Calculated properties

Task: estimate the PET-MAD-S 1.6 (machine-learned potential) result for Bi$_2$In$_6$SbSe$_3$ (C2/m, no. 12) (remark: doubtful: the cell and its end members may not have kept one structure).
Answer: enthalpy of mixing ΔH$_{mix}$ from the P4/mmm end members In$_2$SbSe and In$_2$BiSe -0.401 meV/atom